We ran r²SCAN-D4//PBE0-D3(BJ) on the gas-phase reaction Si(NCO)4 + H2O → Si(NCO)3(OH) + HNCO (remark: not checked against measurements) and found that its reaction enthalpy at 298 K is -17.6 kJ mol⁻¹.

When [AuBr₃(H₂O)] + Br⁻ = [AuBr₄]⁻ + H₂O in water is calculated with ωB97M-V/SMD//B3LYP-D4 with 12 explicit outer waters plus a DLPNO-CCSD(T) correction found without them (remark: the same calculation in ωB97M-V/SMD missed its lab check; the method's mean absolute error on like measurements is 2.3 log units), the log₁₀ K_bind (25 °C) is 8.0.